Simulation summary

According to r2SCAN molecular dynamics, one impact of a neutral 5 eV H atom on free monolayer of h-BN (incident along the normal, on a line that passes 0.71 Å from B at the top and 0.73 Å from N at the top, slab at 0 K) (remark: one trajectory, not a mean) has a greatest depth of the H (below the host's highest atom, negative above it) of -0.63 Å, a closest approach of the projectile to any B atom of 0.95 Å, a closest approach of the projectile to any N atom of 1.00 Å, a greatest recoil energy of any of the slab's B atoms of 0.50 eV and a greatest recoil energy of any of the slab's N atoms of 0.38 eV.